Formula, Symmetry, Case, observed, Functional, Remark, Result
Ag4AlGa3Te8, P1, -, -, HSE06, -, mass density 5.752 g/cm^3; mean NN distance 2.676 Å; length of lattice vector a 7.568 Å; b lattice parameter 8.421 Å; length of lattice vector c 8.394 Å; average distance from Ga to its 4 nearest neighbors 2.645 Å
MoSSe, Pmma, -, -, PET-OMat-S+D3(BJ) (machine-learned potential), -, volume 19 Å3/atom
In₄HfSn₂O₁₂, P1, -, -, MACE-MPA-0 (machine-learned potential), -, volume 13 Å3/atom
Ni₇PdAu₆Al₂, C2, -, -, r²SCAN, -, alloy formation enthalpy from the I4/mmm parent compounds Pd₄Au₃Al and Ni₄Au₃Al 10.09 meV/atom
AgCuAu₂Sn₂, Cmme, -, -, PET-OMat-S (machine-learned potential), -, minimum optical phonon frequency ω_min at the Γ point (imaginary modes negative) 30.56 cm-1
NaBa₄CuC₂O₁₀, I4̄2m, "neutral vacant Ba site, periodic cell with 36 atoms", -, DD-PBE0, -, calculated maximum bandgap in the neighbourhood of the Fermi energy 3.472 eV; calculated E_LUMO − E_HOMO 3.472 eV; total spin moment ms of the cell 2 Bohr magnetons; highest spin magnetic moment among all atomic sites 0.527 Bohr magnetons
CuHf2Bi3, P-4m2, "Ge substituting for Bi (8-fold site), 1 in 12", -, PET-MAD-S 1.6 (machine-learned potential), -, substitution energy 0.0 eV
K₂ScRuO₆, Fm3̄m, "neutral Sc antisite on the K site, pure-element reservoirs, 40-atom supercell", -, r²SCAN, -, E_form -4.9 eV
LaPtAl, Pnma, "(001) surface plane, 7.8 Å thin film", -, MS-PBEl, -, electron work function 2.5 eV
Rb2TeBrCl3I2, Cm, -, -, AM05, doubtful: it includes the strain energy of another functional's geometry, alloy formation enthalpy from the I4/m parent compounds Rb₂TeBr₄I₂ and Rb₂TeCl₄I₂ 1.174 meV/atom
SrMg₈Ir₄, I4/mmm, "neutral B interstitial defect, pure-element reservoirs, 52-atom supercell", -, HSE06, doubtful: it includes the strain energy of another functional's geometry, E_form 0.2 eV
MnSn₄Te₅, I4, "neutral vacant Te site (next to 1 Mn and 5 Sn), pure-element reservoirs, 30-atom supercell", -, PET-OMat-S (machine-learned potential), not the ground state, E_form 1.6 eV
KAsF₆, C2/m, "(001) surface plane, 8.4 Å thin film", -, HSE06, -, surface energy 0.0 J m-2
MgHfO₃, R3̄, "(101̄1) surface plane, 4.4 Å thin film", -, r2SCAN+D3(BJ), -, electron affinity 1.2 eV
LiMgRh₂Zn₂, P1, -, -, PET-MAD-S 1.6 (machine-learned potential), -, bulk elastic modulus 107 GPa
Cs₂NaMnH₆, P3̄m1, "neutral Cs interstitial, periodic cell with 60 atoms", -, HSE06, doubtful, calculated maximum bandgap in the neighbourhood of the Fermi energy 1.351 eV
inverse trirutile WV₂O₆, -, "Cd atom occupying a W lattice site, 1/4 substitution", -, AM05, doubtful: it includes the strain energy of another functional's geometry, substitution energy 2.2 eV
MgMnBi₂S₄Cl₂, C2/m, "neutral vacant Cl site, periodic cell with 30 atoms", -, r²SCAN, not the ground state, total spin moment ms of the cell 14.07 Bohr magnetons; highest spin magnetic moment among all atomic sites 4.451 Bohr magnetons
AgZn₂AlO₄, I4̄2m, "N atom occupying an O lattice site, 1/20 substitution", -, HSE06, doubtful: it includes the strain energy of another functional's geometry, substitution energy 4.5 eV
FeCo₅Ni₂, I4/mmm, "(100) surface plane, 8.7 Å thin film", -, r2SCAN+rVV10, -, electronic density of states near the Fermi level (within about 0.2 eV) 0.899 states/eV per atom; spin polarization near the Fermi level -65.78 %; highest spin magnetic moment among all atomic sites 3.166 Bohr magnetons
MgTiFe₄, F4̄3m, "neutral vacant Fe site, periodic cell with 24 atoms", -, GGA-PBEsol, doubtful, electronic density of states near the Fermi level (within about 0.4 eV) 0.954 states/eV per atom; spin polarization near the Fermi level -3.41 %; total spin moment ms of the cell 17.93 Bohr magnetons; highest spin magnetic moment among all atomic sites 1.584 Bohr magnetons
alpha-PbO₂, Pbcn, "Ga atom occupying a Pb lattice site, 1/8 substitution", "undoped PbO2 (β, P42/mnm): optical gap = 1.7 eV", M06-SX, -, calculated maximum bandgap in the neighbourhood of the Fermi energy 0.961 eV; calculated E_LUMO − E_HOMO 0.961 eV; total spin moment ms of the cell 1 Bohr magnetons; highest spin magnetic moment among all atomic sites 0.470 Bohr magnetons
Mg₂Ag₃In, P3̄m1, "(101̄0) surface plane, 4.1 Å thin film", -, vdW-DF-cx, doubtful: it includes the strain energy of another functional's geometry, surface energy 1.2 J m-2
WCoPt₂, I4/mmm, "(100) surface plane, 7.5 Å thin film", -, r²SCAN, -, surface energy 2.4 J m-2
Ta₅Nb₆Pd, Immm, "(001) surface plane, 6.9 Å thin film", -, HSE06, -, calculated E_gap 0.0 eV
Mg7Sc, Fm-3m, "Hf substituting for Sc, 1 in 8", -, optB88-vdW, -, electronic density of states near the Fermi level (within about 0.4 eV) 0.710 states/eV per atom
Al₅P₃AsSb, R3m, "(112̄0) surface plane, 8.0 Å thin film", -, HSE06, -, surface energy 0.7 J m-2
Cs₂TlMnCl₆, Fm3̄m, "(110) surface plane, 14.9 Å thin film", -, LDA, -, electron work function 5.3 eV
Rb₃RhH₆, Fm3̄m, "Sr atom occupying a Rb lattice site (6-fold site), 1/12 substitution", -, TM, doubtful, total spin moment ms of the cell 0.407 Bohr magnetons; highest spin magnetic moment among all atomic sites 0.052 Bohr magnetons
Al₂BPAs₂, P3m1, "(112̄0) surface plane, 7.5 Å thin film", -, HSE06, -, electron affinity 4.2 eV
Ti₂VGe₆, C222, "(001) surface plane, 20.0 Å thin film", -, WC, -, electronic density of states near the Fermi level (within about 0.2 eV) 0.567 states/eV per atom
AlY, Pm3̄m, "(110) surface plane, 10.1 Å thin film", -, LDA, -, electronic density of states near the Fermi level (within about 0.2 eV) 0.603 states/eV per atom